First-principles data

PBEsol+DMFT run on Cs2MnF2I4 (space group I4/mmm, #139) finished: largest screened d-shell local moment in the paramagnetic phase = 3.474 μB, maximum equal-time d-shell moment = 3.643 μB